crystal, space group, system, theory, work function [eV]
Co2AgCu, I4/mmm, "(100) surface, 8.9 Å film", LDA, 4.88